Relaxed structures from a DFT study of interstitial Be at the Ga core of the 90° Shockley partial in GaSb (F-43m)

They can include metastable forms and reference structures, such as a clean host or a free molecule. Learned potentials proposed many of the starting structures, and made any amorphous part.

The defect in the dipole's cell (BeGa288Sb288), relaxed in r2SCAN:
577
Lattice="21.2393 -21.3152 0.0118 23.7565 21.3152 -0.032 0 0 17.3492" pbc="T T T"
Sb 22.124 -18.208 0.01
Ga 24.603 -17.314 0.006
Sb 24.49 -14.658 0.007
Sb 16.972 -14.635 0.012
Ga 19.484 -13.75 0.014
Sb 11.88 -11.09 0.021
Sb 19.445 -11.088 0.009
Sb 26.922 -11.092 -0.002
Ga 21.955 -10.21 0.006
Sb 29.424 -7.568 -0.003
Sb 21.986 -7.55 0.006
Ga 24.494 -6.661 0.003
Ga 31.915 -6.707 0.017
Ga 9.297 -6.609 0.014
Ga 16.982 -6.644 -0.002
Sb 31.962 -4.056 0.016
Sb 24.613 -4 0.001
Sb 9.203 -3.945 0.009
Ga 4.149 -3.096 0.016
Ga 19.656 -3.108 -0.002
Ga 27.123 -3.1 -0.006
Sb 20.014 -0.461 -0.003
Ga 1.241 0.449 0.026
Sb 8.271 3.106 -0.006
Sb 22.86 3.104 -0.002
Sb 38.346 3.066 0.007
Sb 15.52 3.233 0.004
Ga 25.383 4.013 -0.003
Ga 40.844 4.021 -0.008
Ga 17.998 4.056 0.001
Sb 33.097 6.608 0.023
Sb 18.067 6.688 0.006
Sb 25.501 6.67 -0.002
Ga 35.627 7.529 -0.006
Ga 20.551 7.567 -0.002
Ga 28.022 7.552 0.002
Sb 13.122 10.182 -0.015
Sb 20.574 10.213 0.002
Sb 28.062 10.216 -0.002
Ga 15.606 11.045 0.027
Ga 23.06 11.112 -0.007
Ga 30.578 11.104 0.011
Sb 23.022 13.767 -0.01
Sb 30.552 13.773 -0.006
Ga 18.05 14.574 -0.014
Ga 25.514 14.662 -0.013
Sb 25.409 17.319 -0.019
Ga 20.397 18.184 -0.015
Sb 3.791 -0.442 0.079
Ga 8.587 0.425 0.074
Ga 33.073 3.914 0.069
Sb 15.58 13.681 0.068
Ga 34.46 -3.264 0.188
Ga 14.943 0.676 0.339
Sb 34.975 -0.684 0.692
Ga 12.655 0.66 1.344
Sb 37.61 -0.656 1.921
Sb 13.229 -3.86 2.01
Sb 11.877 3.154 2.022
Sb 30.625 -11.106 2.147
Ga 13.173 -6.547 2.097
Ga 15.859 -3.045 2.141
Sb 31.101 -0.499 2.123
Sb 23.74 -0.448 2.143
Ga 26.288 0.46 2.089
Ga 42.514 0.473 2.137
Ga 7.031 4.05 2.127
Ga 14.286 4.146 2.136
Ga 9.416 7.582 2.1
Sb 21.651 17.291 2.15
Ga 24.119 18.198 2.147
Sb 18.388 -18.191 2.178
Ga 20.881 -17.295 2.181
Sb 20.754 -14.643 2.177
Sb 28.189 -14.628 2.158
Ga 15.656 -13.79 2.18
Ga 23.249 -13.76 2.173
Sb 15.649 -11.102 2.171
Sb 23.202 -11.105 2.171
Ga 33.123 -10.29 2.162
Ga 10.621 -10.154 2.193
Ga 18.176 -10.208 2.179
Ga 25.694 -10.215 2.171
Sb 33.11 -7.665 2.167
Sb 25.716 -7.561 2.169
Sb 10.632 -7.456 2.177
Sb 18.213 -7.536 2.182
Ga 20.742 -6.661 2.175
Ga 28.208 -6.678 2.164
Sb 5.452 -3.966 2.195
Sb 20.869 -3.999 2.179
Sb 28.302 -4.021 2.164
Ga 37.998 -3.27 2.168
Ga 30.795 -3.157 2.187
Ga 23.396 -3.097 2.166
Ga 7.96 -3.019 2.228
Sb 16.418 -0.431 2.231
Ga 18.91 0.446 2.198
Ga 5.073 0.454 2.248
Sb 4.594 3.098 2.171
Sb 19.152 3.102 2.171
Sb 26.642 3.107 2.15
Ga 36.931 3.865 2.168
Ga 21.648 4.002 2.169
Ga 29.21 3.971 2.16
Sb 29.297 6.646 2.162
Sb 36.882 6.574 2.156
Sb 21.764 6.657 2.167
Sb 14.352 6.755 2.17
Ga 31.841 7.511 2.205
Ga 16.846 7.561 2.176
Ga 24.261 7.565 2.166
Sb 16.854 10.192 2.189
Sb 24.303 10.224 2.165
Sb 31.867 10.206 2.177
Ga 19.329 11.088 2.171
Ga 26.807 11.12 2.165
Sb 19.288 13.735 2.17
Sb 26.784 13.782 2.161
Ga 21.762 14.638 2.16
Ga 29.292 14.686 2.167
Sb 23.779 20.857 2.152
Ga 35.584 -6.817 2.277
Sb 34.286 3.011 2.292
Sb 35.556 -4.187 2.375
Sb 7.661 -0.359 2.417
Ga 33.546 0.445 2.611
Sb 12.667 -0.377 3.883
Ga 12.078 -2.972 4.231
Sb 41.216 -0.464 4.236
Ga 29.872 0.449 4.243
Ga 38.645 0.454 4.198
Ga 10.675 4.1 4.224
Sb 24.481 -14.659 4.346
Sb 16.969 -14.649 4.341
Ga 19.482 -13.761 4.342
Ga 26.96 -13.775 4.343
Sb 19.447 -11.1 4.341
Sb 26.907 -11.129 4.339
Ga 29.388 -10.261 4.323
Ga 14.393 -10.155 4.331
Ga 21.957 -10.218 4.339
Sb 21.989 -7.559 4.338
Sb 29.38 -7.627 4.332
Sb 14.41 -7.461 4.306
Ga 31.878 -6.852 4.335
Ga 24.493 -6.664 4.336
Ga 16.96 -6.613 4.349
Sb 31.878 -4.235 4.331
Sb 24.61 -4.006 4.331
Ga 19.628 -3.09 4.345
Ga 27.113 -3.108 4.328
Sb 27.384 -0.454 4.303
Ga 1.242 0.458 4.33
Sb 15.44 3.101 4.278
Sb 22.879 3.105 4.329
Sb 38.316 3.098 4.319
Sb 8.206 3.224 4.334
Ga 17.927 3.984 4.332
Ga 25.402 4.01 4.321
Ga 40.841 4.007 4.306
Sb 18.037 6.638 4.341
Sb 10.655 6.729 4.255
Sb 25.518 6.674 4.327
Ga 20.525 7.533 4.334
Ga 35.627 7.514 4.336
Ga 13.126 7.596 4.337
Ga 28.04 7.566 4.326
Sb 13.117 10.218 4.342
Sb 20.559 10.185 4.334
Sb 28.088 10.239 4.327
Ga 23.044 11.094 4.334
Ga 30.611 11.149 4.337
Sb 23.008 13.75 4.33
Sb 30.619 13.837 4.328
Ga 18.049 14.596 4.347
Ga 25.498 14.643 4.326
Sb 25.381 17.298 4.318
Ga 20.404 18.2 4.312
Sb 22.127 -18.204 4.352
Ga 24.604 -17.308 4.353
Sb 11.88 -11.1 4.354
Ga 9.386 -6.493 4.357
Sb 39.212 -4.072 4.361
Sb 17.054 -3.943 4.355
Sb 9.41 -3.783 4.359
Ga 4.11 -3.116 4.351
Sb 3.751 -0.458 4.351
Sb 20.018 -0.446 4.405
Ga 15.157 0.432 4.374
Ga 22.56 0.454 4.35
Sb 30.435 3.065 4.357
Sb 33.091 6.597 4.406
Ga 15.617 11.03 4.367
Sb 15.6 13.657 4.407
Ga 34.287 -3.29 4.541
Ga 33.055 3.901 4.467
Ga 8.771 0.656 4.703
Sb 33.8 -0.696 5.065
Ga 11.056 0.648 5.702
Sb 31.151 -0.671 6.262
Sb 37.663 -0.503 6.433
Ga 42.471 0.457 6.411
Sb 11.821 3.133 6.377
Ga 9.428 7.562 6.447
Sb 23.77 20.864 6.45
Sb 18.355 -18.203 6.512
Ga 20.854 -17.307 6.517
Sb 20.737 -14.651 6.517
Sb 28.189 -14.627 6.529
Ga 23.234 -13.769 6.515
Ga 15.704 -13.741 6.51
Sb 15.675 -11.071 6.494
Sb 23.189 -11.113 6.513
Sb 30.63 -11.114 6.49
Ga 33.115 -10.257 6.522
Ga 10.622 -10.161 6.523
Ga 18.197 -10.197 6.508
Ga 25.68 -10.228 6.506
Sb 25.697 -7.577 6.508
Sb 33.106 -7.63 6.531
Sb 10.632 -7.463 6.524
Sb 18.231 -7.534 6.502
Ga 20.756 -6.66 6.505
Ga 28.189 -6.714 6.502
Ga 13.168 -6.545 6.496
Sb 28.252 -4.07 6.503
Sb 5.423 -4.002 6.51
Sb 20.882 -4.002 6.501
Sb 13.215 -3.851 6.491
Ga 30.741 -3.272 6.48
Ga 37.958 -3.168 6.509
Ga 23.409 -3.102 6.502
Ga 7.917 -3.047 6.507
Ga 15.819 -3.024 6.548
Sb 23.758 -0.454 6.514
Ga 26.263 0.479 6.494
Sb 4.592 3.111 6.516
Sb 19.142 3.092 6.498
Sb 26.619 3.123 6.503
Ga 14.305 4.003 6.462
Ga 21.649 3.991 6.493
Ga 29.169 4.009 6.496
Ga 37.038 3.992 6.526
Ga 7.044 4.051 6.537
Sb 14.331 6.651 6.485
Sb 21.761 6.651 6.501
Sb 29.281 6.672 6.505
Sb 36.95 6.661 6.501
Ga 16.817 7.524 6.51
Ga 24.263 7.55 6.496
Ga 31.817 7.549 6.541
Sb 16.84 10.165 6.533
Sb 24.3 10.209 6.499
Sb 31.859 10.231 6.515
Ga 19.323 11.057 6.503
Ga 26.805 11.099 6.497
Sb 19.293 13.702 6.5
Sb 26.772 13.76 6.493
Ga 21.756 14.642 6.496
Ga 29.278 14.655 6.491
Sb 21.647 17.299 6.487
Ga 24.118 18.204 6.485
Ga 35.592 -6.805 6.58
Sb 35.564 -4.174 6.648
Sb 7.33 -0.434 6.641
Ga 4.847 0.45 6.56
Ga 18.722 0.449 6.56
Sb 34.519 3.064 6.636
Sb 16.136 -0.369 6.683
Ga 35.236 0.49 6.944
Sb 11.053 -0.398 8.236
Ga 30.138 0.452 8.544
Sb 14.445 -7.514 8.639
Ga 11.71 -2.994 8.569
Sb 27.554 -0.457 8.595
Sb 41.378 -0.466 8.625
Ga 38.896 0.437 8.556
Sb 30.473 3.094 8.636
Ga 10.673 4.07 8.559
Sb 10.647 6.699 8.616
Ga 13.13 7.55 8.648
Sb 22.113 -18.206 8.687
Ga 24.59 -17.309 8.691
Sb 24.484 -14.654 8.683
Sb 16.972 -14.636 8.685
Ga 19.483 -13.75 8.688
Ga 26.956 -13.734 8.686
Sb 11.881 -11.092 8.695
Sb 19.444 -11.088 8.684
Sb 26.92 -11.09 8.678
Ga 14.406 -10.192 8.668
Ga 21.954 -10.208 8.682
Ga 29.409 -10.215 8.656
Sb 29.425 -7.57 8.671
Sb 21.985 -7.548 8.682
Ga 24.493 -6.659 8.678
Ga 31.915 -6.707 8.692
Ga 9.3 -6.611 8.693
Ga 16.985 -6.647 8.675
Sb 31.963 -4.055 8.69
Sb 39.202 -4.101 8.654
Sb 17.108 -3.985 8.671
Sb 24.612 -3.998 8.677
Sb 9.205 -3.944 8.698
Ga 4.132 -3.108 8.689
Ga 19.66 -3.108 8.675
Ga 27.121 -3.098 8.669
Sb 3.71 -0.46 8.742
Sb 20.02 -0.461 8.675
Ga 1.186 0.448 8.692
Ga 22.532 0.457 8.659
Sb 8.259 3.09 8.691
Sb 22.858 3.105 8.671
Sb 38.346 3.065 8.68
Sb 15.546 3.234 8.662
Ga 33.073 3.914 8.744
Ga 25.382 4.013 8.671
Ga 40.843 4.019 8.665
Ga 18.019 4.064 8.665
Sb 33.097 6.608 8.698
Sb 18.073 6.694 8.678
Sb 25.501 6.67 8.673
Ga 35.627 7.527 8.669
Ga 20.556 7.569 8.671
Ga 28.022 7.552 8.677
Sb 13.122 10.178 8.659
Sb 20.574 10.214 8.676
Sb 28.062 10.215 8.674
Ga 15.606 11.043 8.7
Ga 23.059 11.11 8.667
Ga 30.579 11.103 8.687
Sb 15.579 13.68 8.742
Sb 23.017 13.764 8.665
Sb 30.552 13.773 8.672
Ga 18.05 14.573 8.66
Ga 25.507 14.654 8.663
Sb 25.395 17.31 8.655
Ga 20.397 18.184 8.658
Ga 8.546 0.403 8.836
Ga 34.462 -3.263 8.863
Ga 15.065 0.655 8.932
Sb 34.981 -0.683 9.368
Ga 12.801 0.655 9.936
Sb 37.617 -0.656 10.595
Sb 13.23 -3.86 10.685
Sb 11.92 3.187 10.702
Sb 28.185 -14.646 10.838
Sb 15.65 -11.104 10.847
Sb 23.201 -11.104 10.846
Sb 30.623 -11.107 10.82
Ga 33.122 -10.294 10.836
Ga 25.691 -10.21 10.848
Sb 33.111 -7.667 10.841
Sb 25.715 -7.557 10.845
Ga 28.208 -6.677 10.837
Ga 13.174 -6.549 10.769
Sb 28.302 -4.02 10.837
Ga 38 -3.271 10.843
Ga 23.395 -3.095 10.842
Ga 15.859 -3.047 10.82
Sb 31.102 -0.498 10.797
Sb 23.735 -0.445 10.826
Ga 26.284 0.461 10.768
Ga 42.504 0.471 10.816
Sb 4.583 3.098 10.846
Sb 19.153 3.105 10.845
Sb 26.639 3.108 10.827
Ga 36.932 3.863 10.842
Ga 7.036 4.028 10.843
Ga 21.65 4.002 10.844
Ga 29.208 3.971 10.835
Ga 14.357 4.156 10.809
Sb 29.296 6.646 10.837
Sb 36.883 6.572 10.831
Sb 21.764 6.657 10.842
Sb 14.358 6.766 10.843
Ga 9.407 7.58 10.774
Ga 16.855 7.568 10.849
Ga 24.261 7.563 10.842
Sb 24.3 10.221 10.84
Ga 19.332 11.092 10.846
Ga 26.804 11.115 10.84
Sb 19.288 13.737 10.845
Sb 26.777 13.776 10.836
Ga 21.761 14.639 10.836
Ga 29.283 14.682 10.842
Sb 21.647 17.291 10.825
Ga 24.114 18.198 10.824
Sb 23.764 20.856 10.836
Sb 18.382 -18.192 10.854
Ga 20.873 -17.294 10.858
Sb 20.75 -14.642 10.853
Ga 15.657 -13.793 10.855
Ga 23.245 -13.759 10.851
Ga 10.621 -10.158 10.867
Ga 18.176 -10.208 10.856
Sb 10.633 -7.461 10.853
Sb 18.213 -7.535 10.861
Ga 20.742 -6.659 10.852
Sb 5.436 -3.972 10.871
Sb 20.868 -3.996 10.858
Ga 30.796 -3.157 10.862
Ga 7.935 -3.015 10.905
Sb 16.426 -0.431 10.915
Ga 4.957 0.441 10.905
Ga 18.919 0.449 10.878
Ga 31.84 7.51 10.88
Sb 16.856 10.198 10.864
Sb 31.867 10.205 10.853
Ga 35.584 -6.819 10.951
Sb 35.557 -4.188 11.05
Sb 34.286 3.011 10.966
Sb 7.517 -0.37 11.17
Ga 33.547 0.445 11.285
Ga 10.284 0.886 11.548
Sb 12.693 -0.38 12.561
Ga 12.059 -2.984 12.9
Sb 41.219 -0.463 12.922
Ga 29.873 0.449 12.918
Ga 38.646 0.452 12.878
Ga 10.657 4.125 12.935
Sb 10.651 6.747 12.934
Sb 22.121 -18.202 13.028
Ga 24.6 -17.311 13.03
Sb 24.48 -14.662 13.02
Sb 16.969 -14.65 13.018
Ga 19.481 -13.762 13.019
Ga 26.959 -13.775 13.016
Sb 11.881 -11.102 13.029
Sb 19.447 -11.101 13.017
Sb 26.906 -11.129 13.012
Ga 29.386 -10.258 12.995
Ga 14.393 -10.156 13.005
Ga 21.956 -10.218 13.015
Sb 21.99 -7.559 13.013
Sb 29.38 -7.626 13.004
Sb 14.41 -7.462 12.979
Ga 31.879 -6.853 13.009
Ga 24.492 -6.662 13.011
Ga 16.958 -6.608 13.027
Ga 9.386 -6.493 13.028
Sb 31.879 -4.236 13.005
Sb 39.212 -4.071 13.038
Sb 24.61 -4.005 13.006
Sb 17.05 -3.935 13.039
Sb 9.396 -3.783 13.03
Ga 4.102 -3.109 13.03
Ga 19.625 -3.085 13.023
Ga 27.113 -3.109 13.002
Sb 27.386 -0.454 12.978
Ga 1.219 0.46 13.02
Ga 22.549 0.455 13.034
Sb 8.226 3.11 13.001
Sb 15.453 3.131 12.975
Sb 22.873 3.106 13.009
Sb 30.435 3.065 13.032
Sb 38.315 3.097 12.995
Ga 17.944 3.996 13.015
Ga 25.398 4.009 12.999
Ga 40.839 4.006 12.983
Sb 18.039 6.646 13.019
Sb 25.517 6.674 13.003
Ga 20.528 7.537 13.01
Ga 35.628 7.512 13.011
Ga 13.129 7.595 13.016
Ga 28.039 7.566 13.002
Sb 13.118 10.218 13.016
Sb 20.56 10.188 13.009
Sb 28.087 10.24 13.002
Ga 15.618 11.031 13.043
Ga 23.045 11.095 13.01
Ga 30.609 11.152 13.012
Sb 23.006 13.75 13.006
Sb 30.617 13.84 13.001
Ga 18.05 14.596 13.023
Ga 25.495 14.644 13.002
Sb 25.377 17.297 12.994
Ga 20.404 18.201 12.99
Sb 3.716 -0.456 13.052
Sb 20 -0.439 13.098
Ga 15.189 0.474 13.059
Ga 33.055 3.901 13.141
Sb 33.091 6.597 13.081
Sb 15.6 13.657 13.083
Ga 34.288 -3.291 13.216
Be 8.592 0.687 13.301
Sb 33.802 -0.696 13.738
Ga 10.825 0.61 14.347
Sb 31.153 -0.671 14.936
Sb 11.806 3.078 15.046
Sb 37.661 -0.503 15.112
Ga 42.475 0.457 15.102
Ga 9.424 7.576 15.127
Sb 23.777 20.866 15.149
Sb 18.356 -18.202 15.19
Ga 20.855 -17.307 15.194
Sb 20.738 -14.652 15.193
Sb 28.195 -14.639 15.188
Ga 23.236 -13.772 15.19
Ga 15.704 -13.74 15.186
Sb 15.674 -11.07 15.17
Sb 23.19 -11.116 15.187
Sb 30.628 -11.104 15.164
Ga 33.115 -10.256 15.197
Ga 10.621 -10.161 15.197
Ga 18.197 -10.197 15.183
Ga 25.68 -10.227 15.179
Sb 25.697 -7.577 15.181
Sb 33.107 -7.63 15.205
Sb 10.63 -7.465 15.196
Sb 18.231 -7.534 15.177
Ga 20.756 -6.659 15.18
Ga 28.19 -6.715 15.176
Ga 13.165 -6.545 15.166
Sb 28.253 -4.071 15.177
Sb 5.439 -3.978 15.182
Sb 20.881 -4.001 15.176
Sb 13.208 -3.852 15.161
Ga 30.741 -3.273 15.153
Ga 37.958 -3.168 15.186
Ga 23.408 -3.102 15.177
Ga 7.927 -2.99 15.176
Ga 15.806 -3.005 15.225
Sb 23.759 -0.454 15.19
Sb 7.437 -0.354 15.182
Ga 4.917 0.44 15.22
Ga 26.264 0.479 15.169
Sb 4.602 3.102 15.181
Sb 19.135 3.092 15.185
Sb 26.62 3.122 15.178
Ga 7.058 4.035 15.18
Ga 14.276 3.996 15.158
Ga 21.644 3.99 15.175
Ga 29.169 4.008 15.171
Ga 37.038 3.992 15.202
Sb 14.323 6.647 15.165
Sb 21.76 6.652 15.177
Sb 29.281 6.672 15.18
Sb 36.95 6.661 15.177
Ga 16.811 7.52 15.189
Ga 31.817 7.55 15.216
Ga 24.263 7.552 15.172
Sb 16.839 10.163 15.209
Sb 24.303 10.212 15.174
Sb 31.858 10.231 15.189
Ga 19.321 11.057 15.179
Ga 26.808 11.107 15.172
Sb 19.294 13.702 15.176
Sb 26.779 13.77 15.166
Ga 21.757 14.643 15.172
Ga 29.285 14.675 15.164
Sb 21.649 17.3 15.164
Ga 24.12 18.207 15.164
Ga 35.593 -6.804 15.256
Sb 35.563 -4.174 15.324
Ga 18.678 0.452 15.252
Sb 34.519 3.064 15.31
Sb 16.068 -0.345 15.408
Ga 35.234 0.49 15.619
Sb 11.062 -0.421 16.894
Ga 11.705 -3.003 17.243
Ga 38.893 0.438 17.235
Ga 30.14 0.451 17.218
Ga 10.692 4.079 17.22
Ga 26.961 -13.738 17.345
Ga 14.404 -10.188 17.342
Ga 29.41 -10.213 17.333
Sb 14.442 -7.509 17.313
Sb 39.202 -4.101 17.33
Sb 17.103 -3.982 17.34
Sb 27.557 -0.459 17.268
Sb 41.373 -0.467 17.306
Ga 22.528 0.457 17.331
Sb 30.474 3.094 17.31
Sb 10.647 6.706 17.287
Ga 13.127 7.556 17.328
